[r2SCAN+rVV10] hydroxylated m-HfO2(-111) slab with 2.3 singly coordinated and 2.3 bridge-bonded OH groups per nm² of surface, surface O atom (bonded to 3 Hf, and to Si of the adsorbate; 0.9 Å below the adsorbate-free surface's top heavy atom) beside intact adsorbed SiPh(OMe)3, coverage 0.76 × 10¹⁴ cm⁻²: smallest bond length d(O–Hf) = 2.15 Å, longest O–Hf bond length = 2.36 Å, bond length between surface O and adsorbate Si = 1.92 Å